Calculated properties

HfZrO4 (I41/a), (110) surface, 3.6 Å film | GGA-PBE | valence band maximum below the vacuum level: 6.17 eV
Al2Ca3GaSb (Imm2) | GGA-PBE | calculated bandgap energy: 0.00 eV
AlO3Sc (R3c), Pb dopant on an Al site (PbAl), 12.5% Pb | GGA-PBE | M_tot per cell: 0.999 μB | maximum local spin moment: 0.246 μB
PSc (P63/mmc), (11-20) facet, 3.7 Å film | GGA-PBEsol | valence band maximum below the vacuum level: 5.35 eV
PtFeCo5Ni (Immm) | PET-OMat-S (machine-learned potential) | G_VRH: 89.68 GPa | VRH Young's modulus: 232.1 GPa | highest Γ-point phonon frequency of the simulation cell: 272.8 1/cm | ΔE_mix vs. Fm-3m PtFeNi6 and Fm-3m PtFeCo6: -2.776 meV atom⁻¹
Ge2S5Sc2 (P-3m1) | LDA | formation energy: -1.27 eV atom⁻¹
AlCoMnSi (F-43m) | MACE-MPA-0 (machine-learned potential) | bulk modulus B: 184 GPa
E-phase NiSiTi, (001) facet, 14.1 Å film | SevenNet-0 (machine-learned potential) | surface energy γ: 2.03 J/m2